Simulation summary

At the LDA level, Rb2O (P-3m1) (remark: doubtful: it includes the strain energy of another functional's geometry) shows an energy relative to the Fm-3m structure of 55.57 meV/atom.
At the RPA@r2SCAN level, SrHfF$_{6}$ (R$\bar{3}$m) shows an energy relative to the Fm-3m structure of 38.25 meV/atom.
According to r2SCAN, Li2O (P42/mnm) (started as Pnnm) has an energy relative to the Fm-3m structure of 77.61 meV/atom.
According to PET-OMAD-S (machine-learned potential), HfGe (P63/mmc) (started as NiAs type) has an energy relative to the Fm-3m structure of 133.1 meV/atom.
At the M06-SX level, HfPd$_{2}$Al (P6$_{3}$/mmc) (remark: doubtful: it includes the strain energy of another functional's geometry) shows an energy relative to the Fm-3m structure of 3.60 meV/atom.
At the MS2 level, Ba$_{2}$AuAs (R$\bar{3}$m) (remark: doubtful: it includes the strain energy of another functional's geometry) shows an energy relative to the Fm-3m structure of 69.49 meV/atom.
At the MACE-MPA-0 (machine-learned potential) level, ZrGe (F-43m) shows an energy relative to the Fm-3m structure of 979.9 meV/atom.
At the vdW-DF3-opt2 level, Cu$_{3}$Al (I4/mmm) (remark: doubtful: it includes the strain energy of another functional's geometry) shows an energy relative to the Fm-3m structure of -20.16 meV/atom.